Computed values

uncovered (0001) face of cobalt, surface Co atom (bonded to 9 Co, and to Cl and Mo of the adsorbate; 0.3 Å above the adsorbate-free surface's top heavy atom) beside the adsorbed product of the step MoO2Cl* → MoO2* + Cl* (earlier: MoO2Cl2 dissociates at its bond to Cl), coverage 1.19 per nm²
functional: r2SCAN+rVV10
remark: the product may have lower forms
shortest bond length Co-Co: 2.38 Å
longest bond length Co-Co: 2.63 Å
bond length Co-Cl (to the adsorbate): 2.37 Å
bond length Co-Mo (to the adsorbate): 2.77 Å